Calculated properties

Formula  Case  Functional  Remark  Result
NbOI2-type NbOBr2 monolayer  at +4% biaxial strain, uniform polarization reversal at fixed lattice, s is the path length over all atoms  r2SCAN+rVV10  not checked against measurements  energy relative to the start at s = 0.09 Å 16.0 meV per 8-atom cell; energy relative to the start at s = 0.15 Å 74.1 meV per 8-atom cell; energy relative to the start at s = 0.25 Å 170.40 meV per 8-atom cell; energy relative to the start at s = 0.39 Å 51.0 meV per 8-atom cell; energy relative to the start at s = 0.48 Å 19.8 meV per 8-atom cell
layered hexagonal (held flat) GaN with Y on 33.3% of the cation sites  clamped to the wurtzite phase's (0001) plane at -2% biaxial strain, one quasi-random Ga32Y16N48 cell  r2SCAN  not checked against measurements  a-axis lattice parameter 3.337 Å; c lattice parameter 5.710 Å
reaction WOF2(g) + e⁻ → WOF(g) + F⁻(g)  -  B2GP-PLYP-D3(BJ)//ωB97X-D3(BJ)  not checked against measurements  thermochemical threshold Eth(0 K) 2.85 eV
electron-attachment-induced fragmentation of vapor-phase RuF3Cl into RuF3⁻ and neutral Cl  -  PBE0-D3(BJ)//ωB97X-D3(BJ)  not checked against measurements; a ground state's spin is unsure  thermochemical threshold Eth(0 K) -0.30 eV
gas-phase reaction Si(OMe)3(OiPr) → Si(OMe)2(OiPr) + OMe  -  a collision-limit estimate on ωB97M(2)//PBE0-D3(BJ)  not checked against measurements  upper limit of log10 k∞ (k∞ in s⁻¹) at 200 °C -37.8; upper limit of log10 k∞ (k∞ in s⁻¹) at 300 °C -27.7; upper limit of log10 k∞ (k∞ in s⁻¹) at 400 °C -20.7
amorphous SiO2 with 4.1 OH per nm²  O atom (in C7H6O; bonded to C, and to Si of the surface; accepting an H bond from O) of reacted benzaldehyde (inserted into a surface Si-O bond), coverage 0.69 per nm²  HSE06 ΔSCF on r2SCAN+rVV10 geometries  its lab check passed, but had no case like this; one small patch, and a learned potential made the glass; the surface is metastable, as it has a lower form; other products may be lower  EB(O 1s) (adsorbate-free surface E_vac = 0, calibrated to one experimental line) 538.42 eV; O 1s CLS relative to the substrate component 0.25 eV
TiN(111) with a full monolayer of O at the next-layer N lattice sites and 1/3 ML H bonded to O  ethanol adsorbed, cell footprint 0.93 nm²  r2SCAN+rVV10  not checked against measurements  non-dissociative adsorption energy (negative if bound) -0.79 eV
amorphous Ta2O5 with 4.7 OH per nm²  reaction C3H9OSi* + H2O → C3H10OSi + OH* at a full inhibitor layer of (dimethylamino)trimethylsilane (bound by SiMe3(NMe2) + H* → SiC3H9* + C2H7N; 3.9 per nm²), 1.27 nm² cell, gas at 10 Pa  transition-state theory on optB88-vdW//r2SCAN+rVV10  r2SCAN+rVV10 missed its lab check on layers' densities and losses; one patch of a glass that a learned potential made; the loss may only thin the layer; the slab has a lower form  log10 of the net turnover frequency in s⁻¹ at 150 °C, neglecting competing reactions -0.6; log10 of the net turnover frequency in s⁻¹ at 250 °C, neglecting competing reactions 0.3; log10 of the net turnover frequency in s⁻¹ at 350 °C, neglecting competing reactions 0.5; log10 of the net turnover frequency in s⁻¹ at 450 °C, neglecting competing reactions 0.7
periclase (MgO)  H interstitial next to a B substitutional on Mg, charge 0, atom: B with 1 H at 1.14 Å, 3 O at 1.56 Å and 3 Mg at 2.51 Å, part of the defect  PBEsol ΔSCF on r2SCAN geometries  such values missed their lab check, which had only other elements  B 1s binding energy minus that of boron substituting for magnesium in charge state +1 -2.80 eV
indium gallium oxide (amorphous, 1 In per 2 Ga)  H atom (neighbours Ga at 1.67 Å (which has 4 O), In at 2.04 Å (5 O); nearest O at 2.48 and 2.49 Å) at an O vacancy holding one H (charge 0; as H on metal; the missing O was bonded to 3 In and 1 Ga; nearest metals Ga at 1.8 Å, In at 2.2 Å, In at 2.4 Å, In at 2.8 Å and Ga at 3.0 Å)  HSE06 on r2SCAN geometries  not checked against measurements; a learned potential made the glass; this form is never the stable one in HSE06  ¹H isotropic hyperfine coupling constant 22.8 MHz; ¹H A-tensor principal value (smallest by absolute value) 20.3 MHz; ¹H hyperfine coupling tensor principal component (intermediate in magnitude) 20.8 MHz; largest-magnitude principal value of the ¹H hyperfine tensor 27.3 MHz
single Pd atom on freestanding pristine monolayer TaS2 in the 1H phase  -  r2SCAN+rVV10 on rev-vdW-DF2 geometries  this method missed its lab check; noisy, as this method makes the sheet falsely magnetic  E_ads at the most favorable site, referenced to the isolated atom, positive for binding 3.15 eV; ΔETS for atom permeation, referenced to the gas-phase atom 0.33 eV
zinc blende GaN with Sr on 8.33% of the cation sites and Sn on 8.33% of the cation sites  stress-free, one quasi-random Ga40Sr4Sn4N48 cell  HSE06 on r2SCAN+rVV10 geometries  not checked against measurements  total energy difference with respect to the wurtzite phase 19.9 meV per formula unit